Computed values

The (11-20) surface plane of rhombohedral ordered GaP<sub>0.4</sub>As<sub>0.6</sub> (R3m) (4.0 Å thick film) was studied in PET-OMAD-S (machine-learned potential), where its surface energy per unit area equals 0.6 J m⁻².
Within DFT (PBEsol), the (010) surface plane of orthorhombic ordered W<sub>0.5</sub>Mo<sub>0.5</sub>Si<sub>2</sub> (Cmmm) (15.8 Å thick film) (remark: doubtful: it includes the strain energy of another functional's geometry) is found to have a surface energy per unit area of 2.7 J m⁻².